DFT results

Compound	Space group	Theory	Wavelength (dip in reflectance) [nm]	Reflectance (dip in reflectance) [%]
Ni3C	P6322, hexagonal	r2SCAN meta-GGA	550	43
Mg2PdCuGa4	Amm2, orthorhombic	r2SCAN meta-GGA	580	60
NbRuIrZn	F-43m, cubic	r2SCAN meta-GGA	520	51
Y6Pt2Te3Se	C2/m, monoclinic	r2SCAN+rVV10	730	17